DFT results

Formula & Symmetry & Case & Method & Remark & Result \\
\hline
the aqueous cleavage of the Si-C bond of SiF3-CH3 (a cluster model of a low-k organosilicate) by water (helped by NH3) & - & 3 further explicit waters, etchant at 1 mol/L, associative path & ωB97M-V/SMD//B3LYP-D4 & this method missed its lab check & Gibbs energy of activation at 25 °C taken as the largest increase from the reactants or any preceding minimum 144.0 kJ/mol; base-10 logarithm of the per-bond Eyring rate in s⁻¹ at 25 °C and an etchant concentration of 1 mol L⁻¹ -12.4; log10 of the bimolecular Eyring rate constant per bond (L mol⁻¹ s⁻¹, 25 °C, dilute limit) -10.2 \\
unsupported 5-cation-layer Hf$_{0.5}$Zr$_{0.5}$O$_2$ (111) slab cleaved from the monoclinic P21/c phase & - & Hf and Zr in alternate planes, with 2 × (O replaced by 2 F) on each face per 49 Å² cell & r²SCAN+rVV10 & not checked against measurements & interlayer relaxation between cation layers 1 and 2 relative to the bulk (numbered from the surface with the higher vacuum level) 0.3 %; interlayer relaxation between cation layers 2 and 3 relative to the bulk (numbered from the surface with the higher vacuum level) 0.0 %; interlayer relaxation between cation layers 3 and 4 relative to the bulk (numbered from the surface with the higher vacuum level) 0.0 %; interlayer relaxation between cation layers 4 and 5 relative to the bulk (numbered from the surface with the higher vacuum level) 0.6 % \\
amorphous InGaZnO4 of low density (5.24 g/cm³) & - & Zn atom (bonded to 4 O; 3.17 Å from the defect) at an O vacancy (charge +2; the missing O was bonded to 2 In and 1 Zn; nearest metals In at 2.0 Å, In at 2.1 Å, Zn at 2.3 Å, Ga at 3.1 Å and Zn at 3.2 Å) & LAK on r²SCAN geometries & such values missed their lab check; a learned potential made the glass; includes a lasting rearrangement of the glass & nuclear quadrupole coupling constant C_Q of ⁶⁷Zn 28.1 MHz \\
HfCl$_4$ adsorbed on low-cristobalite SiO$_2$(101) with a surface Cl density of 4.9 nm⁻² & - & coverage 0.61 per nm², intact & RPBE-D3//r²SCAN+rVV10 & not checked against measurements & E$_{slab}$+ads − E$_{slab}$ − E$_{ads}$,free -0.25 eV \\
free pair of neutral magnesium and gold atoms & - & lowest electronic state found, relative to the separate atoms & scalar-relativistic LDA & not checked against measurements & V(r = 2 Å) -1.175 eV; V(r = 2.2 Å) -2.078 eV \\
gas-phase reaction HfF(OH)3 → Hf(OH)3 + F & - & - & r²SCAN-D4//PBE0-D3(BJ) & not checked against measurements & ΔH$_{diss}$(298 K) of the bond 659.0 kJ/mol \\
GaAs & F$\bar{4}$3m & ordered alloy with Mg substituting for 1 of 8 Ga atoms, neutral Ga7MgAs8 cell of symmetry F-43m, in tension along [111], other stresses relaxed & r2SCAN & not checked against measurements; earlier instabilities weren't tested & ideal tensile strength (first maximum of the true stress) 11.3 GPa; engineering strain corresponding to the ideal tensile strength 14.4 %; change in ideal tensile strength relative to the pure host -14.1 % \\
outward diffusion of H at the Cu(110) surface & - & 1.8 H atoms/nm², from its most stable site 2.15 to 4.3 Å deep to that up to 2.15 Å deep, no tunneling & r²SCAN+rVV10 + harmonic transition-state theory on rescaled rev-vdW-DF2 geometries and vibrations & - & log₁₀ rate constant (s⁻¹) at 200 °C 8.4; log₁₀ rate constant (s⁻¹) at 300 °C 9.2; log₁₀ rate constant (s⁻¹) at 400 °C 9.7 \\